DFT results

formula & system & functional & remark & result \\
\hline
non-crystalline InGaZnO$_{4}$ formed by cooling at 3 kelvin per picosecond & O atom (bonded to 1 In and 2 Ga; 3.15 Å from the defect) at interstitial H (charge +1; as a hydroxyl; nearest metals Zn at 2.4 Å, In at 2.6 Å, In at 2.7 Å, In at 2.8 Å and In at 2.8 Å) & HSE06 on r2SCAN geometries & such values missed their lab check; a learned potential made the glass & ¹⁷O quadrupolar coupling constant C_Q 4.56 MHz \\
amorphous GaZnO_x (Ga/Zn = 1/2) & O atom (neighbours Ga at 1.82 Å (which has 4 O), Ga at 1.89 Å (4 O), Zn at 1.93 Å (4 O); 3.48 Å from the defect) at interstitial H (charge -1; as H on metal; nearest metals Zn at 1.7 Å, Zn at 1.7 Å, Zn at 2.8 Å, Ga at 2.8 Å and Zn at 3.1 Å) & r2SCAN & such values missed their lab check; a learned potential made the glass; usually not the lowest form at this charge & ¹⁷O quadrupolar coupling constant C_Q 6.03 MHz; quadrupole asymmetry parameter η 0.28 \\